Q: What does LAK on r2SCAN geometries give for an In atom (bonded to 5 O; 2.69 Å from the defect) at interstitial H (charge +1; as a hydroxyl; nearest metals In at 2.5 Å, In at 2.7 Å, In at 2.7 Å, Zn at 2.7 Å and Ga at 2.7 Å) in amorphous InGaZnO4 generated with a cooling rate of 3 K/ps (remark: such values missed their lab check, which had only other elements; a learned potential made the glass)?
A: The quadrupole coupling C_Q of ¹¹⁵In is 365 MHz.

Q: What does r2SCAN with semicore states give for an In atom (bonded to 6 O at 2.08 to 2.37 Å) in amorphous In-Ga-Zn oxide (In:Ga:Zn = 2:1:1) (defect-free, quenched sample 5) (remark: such values missed their lab check, which had only other elements; a learned potential made the glass)?
A: The quadrupole coupling C_Q of ¹¹⁵In is 202 MHz.

Q: What does r2SCAN give for an In atom (bonded to 5 O; 3.68 Å from the defect) at an O vacancy holding one H (charge -1; as H on metal; the missing O was bonded to 1 In and 2 Ga; nearest metals Ga at 1.9 Å, Ga at 2.1 Å, In at 2.2 Å, In at 3.5 Å and Ga at 3.7 Å) in amorphous indium-gallium oxide (1:1 In:Ga) (remark: such values missed their lab check, which had only other elements; a learned potential made the glass; metals trap two of the electrons, and in HSE06 such forms are almost never as stable as charge +1)?
A: The quadrupole coupling C_Q of ¹¹⁵In is 291 MHz and the field-gradient asymmetry η is 0.69.

Q: What does LAK on r2SCAN geometries give for an In atom (bonded to 5 O at 2.07 to 2.27 Å) in amorphous multicomponent oxide with In, Ga and Zn cations in a mole ratio of 1:1:2 (quenched sample no. 5, free of defects) (remark: such values missed their lab check, which had only other elements; a learned potential made the glass)?
A: The quadrupole coupling C_Q of ¹¹⁵In is -179 MHz.

Q: What does HSE06 on r2SCAN geometries give for an In atom (bonded to 5 O; 3.16 Å from the defect) at an O vacancy holding two H (charge 0; as two H on metals; the missing O was bonded to 4 In; nearest metals In at 2.1 Å, In at 2.4 Å, In at 2.7 Å, In at 2.8 Å and In at 3.5 Å) in amorphous In2O3 (remark: such values missed their lab check, which had only other elements; a learned potential made the glass; includes a lasting rearrangement of the glass)?
A: The quadrupole coupling C_Q of ¹¹⁵In is 266 MHz.

Task: estimate the r2SCAN result for an In atom (bonded to 5 O; 3.27 Å from the defect) at interstitial H (charge -1; as a hydroxyl; nearest metals Zn at 2.2 Å, Zn at 2.4 Å, Zn at 2.4 Å, In at 2.6 Å and Zn at 2.7 Å) in amorphous indium-zinc oxide (1:3 In:Zn) (remark: such values missed their lab check, which had only other elements; a learned potential made the glass; it may ionize in a larger cell; metals trap two of the electrons, and in HSE06 such forms are almost never as stable as charge +1; includes a lasting rearrangement of the glass).
Answer: quadrupole coupling C_Q of ¹¹⁵In 193 MHz and field-gradient asymmetry η 0.41

Q: What does HSE06 on r2SCAN geometries give for an In atom (with a share of the trapped electrons; neighbours O at 2.18, 2.21, 2.27 and 2.55 Å; nearest metal In at 2.73 Å; 3.71 Å from the defect) at an O vacancy holding one H (charge -1; as H on metal; the missing O was bonded to 3 In and 1 Zn; nearest metals Zn at 1.6 Å, In at 2.1 Å, In at 2.2 Å, In at 3.6 Å and In at 3.7 Å) in amorphous multicomponent oxide with In, Ga and Zn cations in a mole ratio of 4:1:1 (remark: such values missed their lab check, which had only other elements; a learned potential made the glass; it may ionize in a larger cell; metals trap two of the electrons, and in HSE06 such forms are almost never as stable as charge +1; includes a lasting rearrangement of the glass)?
A: The quadrupole coupling C_Q of ¹¹⁵In is -361 MHz and the field-gradient asymmetry η is 0.80.

Q: What does HSE06 on r2SCAN geometries give for an In atom (bonded to 6 O; 3.78 Å from the defect) at interstitial H (charge -1; as a hydroxyl; nearest metals Zn at 2.5 Å, Zn at 2.6 Å, In at 2.6 Å, In at 2.6 Å and In at 2.8 Å) in amorphous indium-zinc oxide (2:1 In:Zn) (remark: such values missed their lab check, which had only other elements; a learned potential made the glass; it may ionize in a larger cell; metals trap two of the electrons, and in HSE06 such forms are almost never as stable as charge +1; includes a lasting rearrangement of the glass)?
A: The quadrupole coupling C_Q of ¹¹⁵In is -192 MHz.

Q: What does r2SCAN give for an In atom (bonded to 6 O; 2.72 Å from the defect) at interstitial H (charge -1; as a hydroxyl; nearest metals Zn at 2.4 Å, Zn at 2.4 Å, In at 2.7 Å, In at 2.7 Å and Ga at 2.7 Å) in amorphous multicomponent oxide with In, Ga and Zn cations in a mole ratio of 5:1:3 (remark: such values missed their lab check, which had only other elements; a learned potential made the glass; it may ionize in a larger cell; metals trap two of the electrons, and in HSE06 such forms are almost never as stable as charge +1)?
A: The quadrupole coupling C_Q of ¹¹⁵In is 140 MHz and the field-gradient asymmetry η is 0.23.

Task: estimate the r2SCAN result for an In atom (neighbours O at 2.08, 2.09, 2.13, 2.18 and 2.20 Å; nearest metal Ga at 2.88 Å; 2.38 Å from the defect) at an O vacancy (charge +2; the missing O was bonded to 1 In and 2 Ga; nearest metals Ga at 2.0 Å, In at 2.4 Å, Ga at 2.5 Å, Ga at 3.4 Å and Ga at 3.7 Å) in amorphous indium-gallium oxide (1:5 In:Ga) (remark: such values missed their lab check, which had only other elements; a learned potential made the glass; the structure isn't a minimum in HSE06; includes a lasting rearrangement of the glass).
Answer: quadrupole coupling C_Q of ¹¹⁵In 361 MHz and field-gradient asymmetry η 0.51

Q: What does LAK on r2SCAN geometries give for an In atom (bonded to 5 O at 2.08 to 2.29 Å) in amorphous multicomponent oxide with In, Ga and Zn cations in a mole ratio of 3:1:2 (quenched sample no. 1, free of defects) (remark: such values missed their lab check, which had only other elements; a learned potential made the glass)?
A: The quadrupole coupling C_Q of ¹¹⁵In is 246 MHz.

Task: estimate the LAK on r2SCAN geometries result for an In atom (bonded to 6 O; 3.52 Å from the defect) at an O vacancy holding one H (charge +1; as H on metal; the missing O was bonded to 1 In, 1 Ga and 1 Zn; nearest metals In at 1.8 Å, Zn at 2.5 Å, Ga at 2.6 Å, In at 3.2 Å and Zn at 3.4 Å) in amorphous multicomponent oxide with In, Ga and Zn cations in a mole ratio of 1:1:4 (remark: such values missed their lab check, which had only other elements; a learned potential made the glass).
Answer: quadrupole coupling C_Q of ¹¹⁵In -206 MHz

Task: estimate the r2SCAN result for an In atom (bonded to 5 O; 3.83 Å from the defect) at an O vacancy holding one H (charge +1; as H on metal; the missing O was bonded to 2 In and 1 Ga; nearest metals Ga at 2.0 Å, In at 2.4 Å, In at 2.7 Å, In at 3.1 Å and In at 3.3 Å) in amorphous multicomponent oxide with In, Ga and Zn cations in a mole ratio of 10:1:1 (remark: such values missed their lab check, which had only other elements; a learned potential made the glass; the sign means little, as η is near 1).
Answer: quadrupole coupling C_Q of ¹¹⁵In -88 MHz and field-gradient asymmetry η 0.94

Task: estimate the r2SCAN result for an In atom (bonded to 6 O at 2.07 to 2.31 Å) in amorphous indium-zinc oxide (5:1 In:Zn) (quenched sample no. 1, free of defects) (remark: such values missed their lab check, which had only other elements; a learned potential made the glass).
Answer: quadrupole coupling C_Q of ¹¹⁵In 97 MHz and field-gradient asymmetry η 0.82

Q: What does HSE06 on r2SCAN geometries give for an In atom (bonded to 5 O and 1 H; to 6 O without the defect; 2.08 Å from the defect) at an O vacancy holding one H (charge +1; as H on metal; the missing O was bonded to 2 In and 1 Ga; nearest metals In at 2.0 Å, In at 2.1 Å, Ga at 3.0 Å, In at 3.3 Å and Zn at 3.3 Å) in amorphous In-Ga-Zn oxide (In:Ga:Zn = 1:2:1) (remark: such values missed their lab check, which had only other elements; a learned potential made the glass)?
A: The quadrupole coupling C_Q of ¹¹⁵In is 111 MHz.

Task: estimate the r2SCAN result for an In atom (bonded to 5 O; to 6 O without the defect; 4.00 Å from the defect) at an O vacancy (charge +2; the missing O was bonded to 3 In; nearest metals In at 2.2 Å, In at 2.9 Å, In at 3.0 Å, Zn at 3.1 Å and Ga at 3.6 Å) in amorphous multicomponent oxide with In, Ga and Zn cations in a mole ratio of 2:1:2 (remark: such values missed their lab check, which had only other elements; a learned potential made the glass; the sign means little, as η is near 1).
Answer: quadrupole coupling C_Q of ¹¹⁵In 189 MHz and field-gradient asymmetry η 0.90